Computed values

According to HSE, ZrO$_2$ in the monoclinic P21/c phase with cation-site fractions of 6.25% Y and 6.25% Gd and a compensating O-site vacancy fraction of 3.12% (zero stress, one Zr$_{28}$Y$_2$Gd$_2$O$_{62}$ special quasirandom structure (SQS)) (remark: not checked against measurements) has a shortest edge of the pseudocubic cell of 5.194 Å, a middle edge of the pseudocubic cell of 5.226 Å and a longest edge of the pseudocubic cell of 5.348 Å.
At the LAK + Landauer transport level, an asymmetric Σ75 (3 -4 0)/(2 -11 10) coincidence site lattice boundary of 52.2° misorientation in CsCl-type RuAl with Ru substituted for Al (most stable configuration found, antisite areal density 1.5 nm⁻²) (remark: the same calculation in r2SCAN missed its lab check on pure metals' clean boundaries; without spin, though a magnetic state lies lower) shows a specific resistance of 1.44 fΩ m², a mean electron reflection probability (incident from the (3 -4 0) grain) of 66.1 %, a mean electron reflection probability (incident from the (2 -11 10) grain) of 66.3 % and a Landauer conductance per area of 0.4583 ×10¹⁵ S/m².
At the optB88-vdW//rev-vdW-DF2 level, acac adsorbed on Co/Si-terminated CoSi(100) precovered with 15.4 Si per nm² (1.56 nm² cell, acac: acetylacetonate) (remark: the same calculation in rev-vdW-DF2 missed its lab check on clean surfaces; the surface itself rearranges; an adsorbed state may be short-lived; the layer is metastable) shows a formation energy (against CH4(g), H2O(g) and H2(g)) of 3.38 eV.
According to LAK, tetragonal Ta$_3$B$_2$ (space group P4/mbm, no. 127) (crystal structure from r2SCAN) has a product ρλ of resistivity and mean free path (constant mean free path, along a) of 18.3 ×10⁻¹⁶ Ω m², a product ρλ of resistivity and mean free path (constant mean free path, along c) of 11.8 ×10⁻¹⁶ Ω m² and a product ρλ of resistivity and mean free path (constant mean free path, from the conductivity's mean over directions) of 15.4 ×10⁻¹⁶ Ω m².
At the one-shot HSE06 on r2SCAN+rVV10 orbitals and geometries level, a free-standing (111) film of 5 cation layers cut from polar orthorhombic (Pca21) HfO2 (polar axis c, with 4 H2O taken up on each face and 1 × (H⁺ taken off on the positive face and H⁺ added on the negative face) per 45 Å² cell) (remark: not checked against measurements; some molecules are loosely bound and turn easily; sensitive to the arrangement of H; the k-mesh can miss a band edge) shows an electron affinity (from the bulk band edge, polarization's positive face) of 0.75 eV and an electron affinity (from the bulk band edge, polarization's negative face) of -0.25 eV.
According to r2SCAN + a Boltzmann size-effect model, tetragonal Hf$_2$Si (space group I4/mcm, no. 140) (orientation-averaged, single crystal, diffuse surface scattering (p = 0)) (remark: not checked against measurements; its bulk resistivity comes from a calculation that missed its lab check) has a square-wire resistivity at 295 K (5 nm wide) of 81.1 μΩ cm, a square-wire resistivity at 295 K (10 nm wide) of 54.1 μΩ cm, a square-wire resistivity at 295 K (20 nm wide) of 40.2 μΩ cm and a square-wire resistivity at 295 K (50 nm wide) of 32.0 μΩ cm.
At the DFT-LDA level, wurtzite ZnO with Mg on 25% of the cation sites (stress-free, one quasi-random Zn36Mg12O48 cell) (remark: the same calculation in r2SCAN+rVV10 missed its lab check) shows an optical permittivity perpendicular to c of 4.19 and an optical permittivity along c of 4.28.
According to r2SCAN+rVV10, the reaction O-SiH2(NEt2)* + H → O-SiH2* + HNEt2 (ligand's removal by a hydrogen atom; following O-H* + SiH2(NEt2)2 → O-SiH2(NEt2)* + HNEt2; the grafted Si is bonded to one O of the surface) on alpha-cristobalite SiO$_2$ (101) surface, single silanol coverage 4.9 /nm² (1.63 nm² surface cell) (remark: not checked against measurements) has a reaction energy (from the separated reactants to the separated products) of 0.29 eV.
According to r2SCAN+rVV10, an S atom (bonded to 2 C) of gaseous diethyl sulfide (Et2S) (isolated, in vacuum) has a bond length S-C of 1.81 Å.
At the r²SCAN level, an O atom (neighbours Zn at 1.85 Å (which has 3 O), Ga at 1.88 Å (4 O), In at 2.27 Å (6 O); 3.18 Å from the defect) at an O vacancy (charge +1; the missing O was bonded to 1 In, 1 Ga and 2 Zn; nearest metals In at 1.6 Å, Zn at 2.3 Å, Zn at 2.5 Å, Ga at 2.7 Å and Zn at 3.5 Å) in amorphous 1:1:2 indium-gallium-zinc oxide (remark: a learned potential made the glass; this form is never the stable one in HSE06) shows a net s spin on the atom (in its PAW sphere) of 0.002 electrons and a net p spin on the atom (in its PAW sphere) of 0.073 electrons.
According to r2SCAN+rVV10, the reaction Ge-S + HF → Ge-F + H-S of one molecule with one Ge-S bond in amorphous GeS2 (at one 2.26 Å bond picked as typical, with the attacked Ge bonded to 4 S, and the leaving S to 2 Ge at an angle of 82° to the bond, with the molecule beside it, before it reacts) (remark: a learned potential made the glass) has a distance from the attacked Ge to the leaving S of 2.26 Å, a distance from the attacked Ge to the molecule's F of 3.08 Å, a distance from the molecule's F to the transferred H of 0.95 Å and a distance from the leaving S to the transferred H of 3.11 Å.
According to RPBE//r2SCAN+rVV10, the reaction Al* + F* + Zn(C2H5)2(g) → Al(C2H5)* + ZnF(C2H5)(g) at a top Al atom (originally bonded to 4 F and 2 O) on amorphous AlOF (rebuilt surface geometry, in-plane cell area 1.39 nm²) (remark: not checked against measurements; one site of one small amorphous model) has a reaction energy of the ligand's uptake of 1.23 eV.
According to HSE, tetragonal (P42/nmc) HfO$_2$:Fe with Fe at a cation-site fraction of 12.5% and compensating V_O at an O-site fraction of 3.12% (zero stress, one Hf$_{28}$Fe$_4$O$_{62}$ special quasirandom structure (SQS)) (remark: the same calculation in r2SCAN+rVV10 missed its lab check; the tetragonal cell is distorted, and is tetragonal only on average) has a mean static permittivity (at fixed strain) of 25.6, a lowest principal static permittivity (at fixed strain) of 21.9, a middle principal static permittivity (at fixed strain) of 26.4 and a highest principal static permittivity (at fixed strain) of 28.7.
At the HSE06 on r2SCAN geometries level, an In atom (bonded to 5 O; 3.90 Å from the defect) at an O vacancy (charge +2; the missing O was bonded to 2 In and 1 Zn; nearest metals Zn at 2.2 Å, In at 2.3 Å, In at 2.7 Å, Zn at 3.2 Å and In at 3.3 Å) in amorphous 5:1:3 indium-gallium-zinc oxide (remark: such values missed their lab check, which had only other elements; a learned potential made the glass) shows a quadrupole coupling C_Q of ¹¹⁵In of -178 MHz.
At the RPBE on rescaled r2SCAN geometries level, B trapped at a vacancy in Ru (space group P63/mmc) (vacancies in equilibrium, under 1 bar each of B2H6 and H2, if no compound forms) (remark: not checked against measurements) shows a log10 of the solubility in B atoms per host atom (100 °C) of -17.7 and a log10 of the solubility in B atoms per host atom (400 °C) of -6.8.
According to r2SCAN-D4//ωB97M-V, the gas-phase reaction Mo(NtBu)2(StBu)2 → Mo(NtBu)2(SH)(StBu) + Me2C=CH2 (remark: not checked against measurements) has an activation enthalpy at 298 K (one step) of 175.4 kJ/mol.
At the r2SCAN+rVV10 level, one H2O molecule in a-La$_2$O$_3$ (most favorable site in one cell, center to nearest glass atom 2.48 Å before insertion, shortest contact after insertion 1.47 Å for H–O, no thermal motion) (remark: a learned potential made the glass; for the intact gas, which may also react with the glass; a structure isn't fully relaxed) shows a harmonic wavenumber of the guest with the glass held still (highest mode) of 2920 cm-1, a harmonic wavenumber of the guest with the glass held still (2nd highest mode) of 2170 cm-1, a harmonic wavenumber of the guest with the glass held still (3rd highest mode) of 1560 cm-1, a harmonic wavenumber of the guest with the glass held still (4th highest mode) of 1150 cm-1, a harmonic wavenumber of the guest with the glass held still (5th highest mode) of 1100 cm-1 and a harmonic wavenumber of the guest with the glass held still (6th highest mode) of 870 cm-1.
At the LAK + Boltzmann transport level, P21/m AuAl(010) with 8.1 O atoms per nm², deposited at random and annealed (mean of 2 samples, 160 Å² surface cell, cell with β = 92°) (remark: the same calculation in r2SCAN missed its lab check on pure metals; a wider cell would probably scatter more) shows a diffuseness 1 - p of electron scattering (share of drift momentum lost, 0 if specular) of 0.707, an added resistivity times thickness per surface of a thick film (averaged over current directions) of 14.41 μΩ cm nm, an added resistivity times thickness per surface of a thick film (current along [100]) of 19.07 μΩ cm nm and an added resistivity times thickness per surface of a thick film (current perpendicular to [100]) of 9.76 μΩ cm nm.
According to scalar-relativistic r2SCAN, an isolated pair of neutral V and Rh atoms (lowest electronic state found, the interaction energy over the bare nuclei's repulsion) (remark: not checked against measurements) has a screening function (0.6 Å apart) of 0.0391, a screening function (0.7 Å apart) of 0.0251 and a screening function (0.8 Å apart) of 0.0161.
According to ωB97M-V without VV10//ωB97X-D3(BJ), gaseous Ga(OSiH3) (name: (siloxo)gallium) has a dipole moment of 1.73 D.
According to r2SCAN with HSE06 band edges, a phosphorus-for-oxygen substitution (P$_{\mathrm{O}}$) in ferroelectric LiTaO$_3$ (remark: this method missed its lab check on levels) has a zero phonon line (hole capture at charge -1) of 3.72 eV, a relaxation energy (hole capture at charge -1) of 0.96 eV, a mean phonon energy (hole capture at charge -1) of 64 meV, a lower bound on the Huang Rhys factor (hole capture at charge -1) of 15.0, a classical barrier to nonradiative capture (hole capture at charge -1) of 2.00 eV and an emission width at 300 K (hole capture at charge -1) of 0.63 eV.
At the rev-vdW-DF2 level, the reaction SiH2SiH2* → 2 SiH2* on Si-terminated MnP-type RhSi(011) (axes b < a < c) (remark: not checked against measurements) shows a reaction energy (each species adsorbed separately) of -0.27 eV.
At the rev-vdW-DF2 level, CN on γ-phase TiAl(110) with Al termination (surface cell area 1.37 nm²) (remark: not checked against measurements; the surface itself rearranges; lies above a mixture of thinner and denser layers in rev-vdW-DF2; may be far too high, as forms that rebuild the surface were set aside) shows a mean formation energy per adsorbate (11.7 per nm², against CH4(g), NH3(g) and H2(g)) of 1.59 eV.
According to r2SCAN+rVV10, layered hexagonal (held flat) ZnO with uncompensated vacancies on 2.08% of the O sites (stress-free, Zn48O47 cell) (remark: the same calculation in HSE06 missed its lab check) has a computed band gap (counting any defect levels) of 1.31 eV.
According to HSE, wz-GaN with a cation-site Sc concentration of 25% (zero stress, one Ga$_{36}$Sc$_{12}$N$_{48}$ special quasirandom structure (SQS)) (remark: not checked against measurements) has a static permittivity perpendicular to c (at fixed strain) of 10.05 and a static permittivity along c (at fixed strain) of 12.13.
According to ωB97X-D3(BJ), gaseous BaMe⁺ (singlet, cation of: methylbarium) has a Hirshfeld charge on the Ba atom of 1.35 e and a Hirshfeld charge on the methyl ligand of -0.35 e.
According to RPBE//r2SCAN+rVV10, the reaction Hf* + 4 F* + HCl(g) → HfF3Cl(g) + HF(g) at the added Hf atom (originally bonded to 6 F) on HfF$_4$(100) with one added HfF$_4$ unit (1.52 nm² surface cell) (remark: r2SCAN+rVV10 missed its lab check on which materials etch) has an overall reaction energy per atom removed of 0.09 eV.
According to rev-vdW-DF2//r2SCAN+rVV10, the reaction O-H* + HfCl4 → O-HfCl3* + HCl at a full inhibitor layer of (dimethylamino)trimethylsilane (bound by SiMe3(NMe2) + H* → SiC3H9* + C2H7N; 2.8 per nm²) on Cu native-oxide surrogate, Cu$_2$O(100) with 5.6 bridging OH per square nanometer (1.43 nm² supercell) (remark: not checked against measurements; the separated products may be too high) has a reaction energy (from the separated reactants to the separated products) of 1.79 eV.
According to r2SCAN+rVV10, TiO$_2$:Hf (rutile, 4 Hf_Ti in 8 f.u.) (SG Cm, 1 SQS cell, unstressed, ideal-rutile axes a ≤ b) (remark: not checked against measurements; the cell is polar, so this may be a frozen ferroelectric's response; undoped rutile TiO2 comes out much too soft; includes local shifts around the defects) has an ionic polarization from formal charges of 8.7 μC/cm².
At the transition-state theory on r2SCAN+rVV10 level, the reaction MoCl5 → MoCl4* + Cl* at a full inhibitor layer of butanethiol (bound by BuSH → C4H9S* + ½ H2; 5.6 per nm²) on clean TiN(100) (10 Pa gas pressure, 1.78 nm² cell) (remark: not checked against measurements; from a constrained structure, not a true saddle; other bonds change too; the adsorbed precursor is ionized, so this holds only at about one per cell; the inhibitors move aside, over an unknown barrier; the product can fall back, so it assumes a further step that takes 1 s; the reference layer relaxed to a lower form; the top may be a constrained point on the way into the layer; with estimated vibrations) shows a log10 of the net rate per site in s⁻¹, ignoring competing reactions (250 °C) of -17.3, a log10 of the net rate per site in s⁻¹, ignoring competing reactions (400 °C) of -13.8 and a log10 of the net rate per site in s⁻¹, ignoring competing reactions (550 °C) of -13.6.
At the r2SCAN+rVV10 level, an inhibitor layer of butanethiol (bound by BuSH → C4H9S* + ½ H2) on Mo(110), with half a layer of O in threefold hollows (2×1) (1.82 nm² cell) (remark: this method missed its lab check on layers' densities and losses) shows a reaction energy per added molecule (from 0 to 0.6 per nm²) of -2.23 eV, a reaction energy per added molecule (from 0.6 to 1.1 per nm²) of -2.18 eV, a reaction energy per added molecule (from 1.1 to 1.7 per nm²) of -2.11 eV, a reaction energy per added molecule (from 1.7 to 2.2 per nm²) of -2.07 eV, a reaction energy per added molecule (from 2.2 to 2.8 per nm²) of -2.10 eV and a reaction energy per added molecule (from 2.8 to 3.3 per nm²) of -1.85 eV.
At the rev-vdW-DF2 level, the dissociation of adsorbed CH$_3$CHOH into adsorbed CH$_3$CHO and H on Cu(111) (remark: this method missed its lab check) shows an activation barrier from the adsorbed reactant of 0.64 eV.